Q: What does HSEsol give for trigonal Re2Zn4Te5O26 (P-3)?
A: The ΔE_f is -1.19 eV/atom.

Q: What does r²SCAN give for rhombohedral silver gold scandium oxide (AgAu6Sc7O14) (R-3)?
A: The ΔE_f is -2.45 eV/atom.

Q: What does r²SCAN give for orthorhombic intermetallic CoGaAl (Pnma)?
A: The ΔE_f is -0.26 eV/atom.

Task: estimate the r2SCAN+rVV10 result for Zn3Se2S (Cc).
Answer: ΔE_f -0.87 eV/atom

Q: What does r²SCAN give for monoclinic VK2SeO5F (P2_1/c)?
A: The ΔE_f is -2.07 eV/atom.

Task: estimate the r²SCAN result for monoclinic SnB3O6 (P2).
Answer: ΔE_f -2.25 eV/atom

Task: estimate the r²SCAN result for wurtzite SiC.
Answer: ΔE_f -0.29 eV/atom
Experimentally, SiC (phase not stated) has a formation enthalpy of -65.3 kJ/mol, or -0.338 eV/atom (298 K).

Task: estimate the r²SCAN result for rhombohedral thallium calcium telluride (Tl2Ca2Te3) (R-3m).
Answer: ΔE_f -1.24 eV/atom

Q: What does r²SCAN give for rhombohedral tungsten nickel silicide (W2Ni3Si) (R-3m)?
A: The ΔE_f is -0.31 eV/atom.

Q: What does r2SCAN+rVV10 give for NaLi4Ti4Ga6 (P4/mmm) (no spin)?
A: The ΔE_f is -0.37 eV/atom.

Task: estimate the HSEsol result for tetragonal zinc aluminum tin telluride (ZnAl32Sn15Te16) (P-4).
Answer: ΔE_f -0.13 eV/atom

Task: estimate the r2SCAN+rVV10 result for triclinic Y5CaSi6Te18 (P1).
Answer: ΔE_f -0.86 eV/atom

Task: estimate the GGA-PBEsol result for orthorhombic titanium indium boride (Ti7In2B12) (Fmm2).
Answer: ΔE_f -0.97 eV/atom

Q: What does r2SCAN+rVV10 give for tetragonal molybdenum gallium germanide (MoGaGe2) (I4/mmm)?
A: The ΔE_f is 0.01 eV/atom.

Q: What does r²SCAN give for Ti2InSnC (P3m1)?
A: The ΔE_f is -0.48 eV/atom.

Task: estimate the GGA-PBEsol result for cubic indium tungsten oxide (In2W3O12) (P2_13).
Answer: ΔE_f -2.00 eV/atom

Q: What does r²SCAN give for orthorhombic molybdenum oxide (MoO3) (Fdd2)?
A: The ΔE_f is -1.98 eV/atom.
Experiment gives MoO3 (orthorhombic MoO3 type, Pnma) a formation enthalpy of -180.3 kcal/mol, or -1.955 eV/atom (298 K).

Q: What does r²SCAN give for orthorhombic actinium ruthenium oxide (AcRuO3) (Pnma)?
A: The ΔE_f is -2.38 eV/atom.

Task: estimate the r²SCAN result for wolframite-type MoMgO4 (P2/c).
Answer: ΔE_f -2.48 eV/atom
In experiments on MoMgO4 (C2/m), the formation enthalpy is -1400.8 kJ/mol (298 K).

Q: What does r²SCAN give for orthorhombic manganese cobalt nitride (Mn5Co2N) (Cmmm)?
A: The ΔE_f is -0.28 eV/atom.

Task: estimate the rev-vdW-DF2 result for hexagonal intermetallic Ba2CuGa (P6_3/mmc).
Answer: ΔE_f -0.26 eV/atom

Q: What does GGA-PBEsol give for ScW3B4 (Amm2)?
A: The ΔE_f is -0.54 eV/atom.

Task: estimate the r2SCAN0 result for monoclinic tin oxide (SnO2) (C2/m).
Answer: ΔE_f -1.81 eV/atom
In experiments on SnO2 (rutile, P42/mnm), the formation enthalpy is -580 kJ/mol, or -2 eV/atom.

Q: What does r2SCAN+rVV10 give for Y2CdSe4 (Pnma)?
A: The ΔE_f is -1.75 eV/atom.

Q: What does r²SCAN give for NiCu4Sb2 (R-3m)?
A: The ΔE_f is 0.05 eV/atom.

Task: estimate the r²SCAN result for tetragonal tungsten silicide (W5Si3) (P4/nmm).
Answer: ΔE_f -0.15 eV/atom
Experimentally, W5Si3 (tetragonal, I4/mcm) has a formation enthalpy of -195 kJ/mol (298 K).

Q: What does r²SCAN give for trigonal bismuth nickel palladium telluride (Bi2NiPd4Te4) (P3m1)?
A: The ΔE_f is -0.29 eV/atom.

Task: estimate the HSE06 result for orthorhombic scandium titanium oxide (Sc2TiO5) (Pnma).
Answer: ΔE_f -3.50 eV/atom

Task: estimate the r²SCAN result for orthorhombic intermetallic V2Ni2Pt (Immm).
Answer: ΔE_f -0.35 eV/atom

Task: estimate the r²SCAN result for CePt8 (R32).
Answer: ΔE_f -0.47 eV/atom

Task: estimate the HSEsol result for monoclinic strontium lanthanum nickel oxide (Sr2La2NiO7) (C2).
Answer: ΔE_f -2.73 eV/atom

Task: estimate the B3LYP result for Pt7RhO15F (Pm).
Answer: ΔE_f -0.63 eV/atom